Simulation summary

r2SCAN+rVV10 predicts that rhombohedral Tl3Y3USe8 [R-3m] has an other spins edge below the valence band top of 0.03 eV and an other spins edge above the conduction band bottom of 0.79 eV.